Calculated properties

We ran PET-OMat-S (machine-learned potential) on CaMg2Sb2 (P-3m1) (-1.5% biaxial strain in (0001), no Poisson relaxation) and found that its energy relative to the unstrained cell is 4.389 meV/atom and its mean in-plane stress, positive in tension is -1.681 GPa.
When SrAg5 (P6/mmm) is calculated with PBEsol, the bulk modulus is 77 GPa.
When Al3PSb2 (I-4m2) (+1.12% shear deformation between [001] and [100]) is calculated with PBEsol, the hole mass (harmonic mean over directions) is 0.209 m_e, the energy relative to the unstrained cell is 0.415 meV/atom and the shear stress is 0.456 GPa.
We ran PET-OMAD-S (machine-learned potential) on MgCd2S3 (I-4m2) and found that its mean lattice thermal conductivity at 300 K is 8.769 W/(m K), its lattice thermal conductivity across the c axis at 300 K is 9.394 W/(m K) and its mean lattice thermal conductivity at 300 K with a single isotope of each element is 9.005 W/(m K).